Calculated properties

3C-silicon carbide (F$\bar{4}$3m), Ga$_\text{Si}$, 3C polytype, charge 0, spin 1/2, about C3v symmetry, nucleus: Si with 4 C at 1.87 to 1.89 Å, 4.9 Å from the atom with the most spin, mean of 3 alike by PBEsol on HSE06 geometries (remark: the isotropic part lacks core polarization) -> isotropic part of the ²⁹Si hyperfine tensor 1.24 MHz, ²⁹Si anisotropic HFCC A$_{aniso}$ (A∥ = A$_{iso}$ + 2A_aniso) -1.57 MHz
diamond cubic silicon, (Ga$_\text{Si}$ + Pt$_\text{Si}$) complex, charge 0, spin 1/2, about Cs symmetry, nucleus: Si with 4 Si at 2.35 to 2.36 Å, 3.95 Å from the atom with the most spin, mean of 2 alike by HSE06 (remark: the isotropic part lacks core polarization) -> isotropic part of the ²⁹Si hyperfine tensor -24.0 MHz, ²⁹Si anisotropic HFCC A$_{aniso}$ (A∥ = A$_{iso}$ + 2A_aniso) -4.84 MHz